| Crystal | Symmetry | Case | Method | True tensile stress (at 1% tensile strain) [GPa] | True tensile stress (at 2.5% tensile strain) [GPa] | True tensile stress (at 5% tensile strain) [GPa] | True tensile stress (at 7.5% tensile strain) [GPa] | True tensile stress (at 10% tensile strain) [GPa] | True tensile stress (at 12.5% tensile strain) [GPa] |
|---|---|---|---|---|---|---|---|---|---|
| AlN | P63mc | ordered substitutional alloy with Ga occupying 1/2 of the Al sites, wurtzite-type, uncharged AlGaN2 cell in space group P3m1 with full (0001) monolayers of Ga, [0001] tensile loading with all other stresses relaxed to zero | RPBE | 3.22 | 8.02 | 15.7 | 22.3 | 27.5 | 30.4 |